| formula | theory | remark | binding energy of the free neutral atom to the sheet (positive if bound) [eV] |
|---|---|---|---|
| single Ga atom adsorbed on a suspended 2H-MoS2 monolayer | DFT-HSE06 | depends on the cell's size; not checked against measurements | 1.14 |